Simulation summary

At the PBEsol level, Cu1 P2 (P2_1/c, #14) (+2.4% strain applied along the [010] axis) (remark: doubtful) shows a hole conductivity effective mass (directional harmonic mean) of 0.416 m0.